First-principles data

AlN, two-dimensional crystal by GGA-PBE -> EA 2.4 eV